Simulation summary

According to r²SCAN, HfZr2Au in P4/mmm has an EFG Vzz (Au) of -17.8 ×10²¹ V/m², an EFG asymmetry parameter η at the Au site of 0.00, an Au quadrupolar coupling magnitude of 235 MHz and a highest Au NQR frequency of 118 MHz.
At the r²SCAN level, CaAuSi in Pnma shows an EFG Vzz (Au) of 18.1 ×10²¹ V/m² and an EFG asymmetry parameter η at the Au site of 0.22.
According to r²SCAN, RbLiHg2F8 in P-1 has an EFG Vzz (Hg) of 16.2 ×10²¹ V/m², an EFG asymmetry parameter η at the Hg site of 0.17, a Hg quadrupolar coupling magnitude of 151 MHz and a highest Hg NQR frequency of 76.0 MHz.
According to r2SCAN+rVV10, Ba6IrP2I3 in C2/m has an EFG Vzz (Ir) of -0.85 ×10²¹ V/m², an EFG asymmetry parameter η at the Ir site of 0.06, an Ir quadrupolar coupling magnitude of 16.8 MHz and a highest Ir NQR frequency of 8.40 MHz.
At the r2SCAN+rVV10 level, Tl3OsBr2Cl6 in C2/m shows an EFG Vzz (Os) of -7.15 ×10²¹ V/m², an EFG asymmetry parameter η at the Os site of 0.27, an Os quadrupolar coupling magnitude of 149 MHz and a highest Os NQR frequency of 75.3 MHz.
According to r2SCAN+rVV10, La3Pt2 in R-3m has an EFG Vzz (Pt) of -0.94 ×10²¹ V/m² and an EFG asymmetry parameter η at the Pt site of 0.00.
According to r²SCAN, La3RuIn in P-1 has an EFG Vzz (Ru) of -18.4 ×10²¹ V/m², an EFG asymmetry parameter η at the Ru site of 0.75, a Ru quadrupolar coupling magnitude of 205 MHz, a highest Ru NQR frequency of 56.5 MHz, an EFG Vzz (In) of 5.56 ×10²¹ V/m² and an EFG asymmetry parameter η at the In site of 0.59.
At the r²SCAN level, SrMg2PtSi in I4mm shows an EFG Vzz (Pt) of -20.2 ×10²¹ V/m², an EFG asymmetry parameter η at the Pt site of 0.00 and an EFG Vzz (Si) of 0.85 ×10²¹ V/m².